Computed values

DFT-r2SCAN gives CuScS2 (copper scandium sulfide) [#156] (600 K) a lattice thermal conductivity within one 100 nm grain (a) of 1.7 W/(m K), a lattice thermal conductivity within one 100 nm grain (b) of 1.7 W/(m K) and a lattice thermal conductivity within one 100 nm grain (c) of 1.1 W/(m K).